ScAgZrS4 (scandium silver zirconium sulfide) in Imma by HSE → formation energy from the elements -1.58 eV atom⁻¹
ZrS2 (zirconium sulfide) in R-3m, two-dimensional (2D) nanosheet, thickness of 2 layers by HSE06+D3 → computed Eg 1.89 eV [experiment: bulk ZrS2 (phase not stated): band gap = 1.68 eV (single crystal, 298 K, indirect, E perpendicular to c, optical transmission)]
KTlCu2Cl4 (potassium thallium copper chloride) in I222, (100) slab, film thickness 11.0 Å by GGA-PBEsol → specific surface energy 0.15 J/m^2
Li2PdSb (lithium palladium antimonide) in F-43m, neutral Sb vacancy, 32-atom cell, chemical potentials of the pure elements by mBEEF (remark: doubtful: it includes the strain energy of another functional's geometry) → E_form 2.48 eV
Ta-Co-Cu compound TaCo2Cu in P4/mmm, neutral Co vacancy, 32-site supercell by HSE → density of states within about 0.4 eV of the Fermi energy 0.287 states/eV per atom
Ga5AlP2Sb4 in P3m1, Cd substituting for Al, 1 in 4 by r²SCAN (remark: doubtful: the moment doesn't fit the electron count, so bands are partly filled on this k-mesh) → total spin moment per cell 0.777 μ_B, maximum local spin moment 0.080 μ_B
Mg3SeTe2 in Cc, Ca substituting for Mg (site 1 of 3), 1 in 18 by HSE → computed largest eigenvalue gap in the neighborhood of the Fermi level 3.180 eV, computed energy of the lowest unoccupied state relative to the highest occupied state 3.180 eV
Cu3Si2 (copper silicide) in R-3m, (10-11) slab, film thickness 9.3 Å by r2SCAN+D4 → specific surface energy 1.47 J/m^2
BaCuAs (barium copper arsenide) in I4_1md, P-on-As substitution, 1-in-10 replacement by GGA-PBEsol → ΔE_sub -0.02 eV
KBa2BiO5 (potassium barium bismuth oxide) in Immm, (100) slab, film thickness 8.6 Å by HISS+SOC (remark: doubtful: it includes the strain energy of another functional's geometry) → specific surface energy 0.53 J/m^2
Ca6La3AlGa2N3 in C2/m by SG4 (remark: doubtful: it includes the strain energy of another functional's geometry) → formation energy from the elements -0.68 eV atom⁻¹
ScCu2O4 (scandium copper oxide) in I4_1/a by DFT-LDA → density of states within about 0.4 eV of the Fermi energy 0.482 states/eV per atom, spin polarisation of the electronic states near the Fermi level 7.59 %, maximum local spin moment 0.097 μ_B
Sc2S3 (scandium sulfide) in Fddd, (001) slab, film thickness 5.5 Å by GGA-PBEsol → ionisation energy 5.34 eV
antiperovskite InTi3N, Ge-on-In substitution, doped with 25% germanium by GGA-PBEsol (remark: doubtful) → average distance from the dopant site to its 12 nearest neighbors 2.868 Å
Pb3SeTe2 in Pmmn, (100) slab, film thickness 6.7 Å by HSE03 (remark: doubtful) → workfunction 4.50 eV
Sr4N2HBr in R-3m, C-on-N substitution, 1-in-8 replacement by r2SCAN+D4 → total spin moment per cell 1 μ_B, maximum local spin moment 0.644 μ_B